DFT results

PET-OMat-S (machine-learned potential) run on ZnMn2Se4 (Fd-3m) finished: formation energy = -0.5 eV per atom
vdW-DF-cx run on YLuSi2O7 (C2/m) (remark: doubtful: it includes the strain energy of another functional's geometry) finished: formation energy = -3.3 eV per atom
PET-MAD-S 1.6+D3(BJ) (machine-learned potential) run on TiPtSi (F-43m) finished: formation energy = -1.0 eV per atom
DFT-PBEsol run on Al8As7Bi (Pmm2) finished: formation energy = -0.3 eV per atom
DFT-PBE run on LaNi4Al8 (I4/mmm) finished: formation energy = -0.6 eV per atom
DFT (LDA) run on HfZr3N4 (P-6m2) (remark: doubtful: it includes the strain energy of another functional's geometry) finished: formation energy = -2.4 eV per atom
MACE-MPA-0+D3(BJ) (machine-learned potential) run on CsLiTaNbO6 (R3m) finished: formation energy = -2.6 eV per atom
SevenNet-l3i5 (machine-learned potential) run on Ti2Rh5Co2Al5 (P4mm) finished: formation energy = -0.9 eV per atom